DFT results

With r²SCAN, we obtain for monoclinic ScZn2AsO6 (C2/c) a formation energy of -2.07 eV atom⁻¹.

With r2SCAN+U, we obtain for trigonal Nb6Mn3O11 (P-3m1) a splitting between the top valence band and the next same-spin band of 0.00 eV.

Calculations on trigonal RuMn2Te6 (P-31m) with r2SCAN+rVV10 yield a (ρλ)_max (worst transport axis) of 60.8 ×10⁻¹⁶ Ω m².

With r²SCAN, we obtain for orthorhombic Al5Ag5SrBa (Amm2) a R(450 nm) of 58 %, a R(550 nm) of 59 %, a R(633 nm) of 58 % and a R(650 nm) of 58 %.

Calculations on cubic ZrHfBa2O6 (Fm-3m) with r2SCAN with spin–orbit coupling yield a valence-band spin splitting of 0.00 meV, a valence-band spin-splitting coefficient α of 0.00 eV Å, a conduction-band split-off energy of 0.16 eV, a spin-splitting energy ΔE (CB) of 0.00 meV and a SOC-induced spin-splitting parameter α (conduction band) of 0.00 eV Å.

With r²SCAN, we obtain for orthorhombic Ga8YCa2 (Immm) a R(450 nm) of 55 %, a R(550 nm) of 54 %, a R(633 nm) of 55 % and a R(650 nm) of 55 %.

Calculations on SrHgZnF6 (P-31c) with r²SCAN yield a mean net atomic charge of Sr from Bader analysis of 1.75 e, a mean net atomic charge of Hg from Bader analysis of 1.32 e, a mean net atomic charge of Zn from Bader analysis of 1.51 e and a mean net atomic charge of F from Bader analysis of -0.76 e.

Calculations on hexagonal Ni3Th7 (P6_3mc) with r²SCAN yield an electric field gradient (EFG) Vzz at nickel nuclei of 4.22 ×10²¹ V/m², a ηQ(Ni) of 0.30, an absolute value of the nuclear quadrupole coupling constant of nickel of 16.5 MHz and a Ni NQR frequency ν_NQR (highest line) of 8.38 MHz.

With r2SCAN+U, we obtain for rhombohedral SrPuB2O6 (R-3) a mean atomic volume of 13.3 Å³ per atom.

With r²SCAN, we obtain for Pd3PtAg3 (R-3) a calculated fundamental gap including spin–orbit effects of 0.00 eV.

Calculations on orthorhombic PdCoMg4La2 (Amm2) with r²SCAN yield a mean net atomic charge of La from Bader analysis of 1.08 e, a mean net atomic charge of Mg from Bader analysis of 0.93 e, a mean net atomic charge of Co from Bader analysis of -2.88 e and a mean net atomic charge of Pd from Bader analysis of -3.01 e.

With r²SCAN, we obtain for rhombohedral Al2Mo3V3 (R32) (remark: metallic, and in good metals electrons carry most of the heat) a Pugh's ratio B/G of 2.15, a compressional wave velocity of 6.77 km/s, a transverse sound velocity of 3.63 km/s, an average sound velocity of 4.05 km/s, a Debye temperature θD of 496 K and a glass limit of κ_lat of 1.3 W/m·K.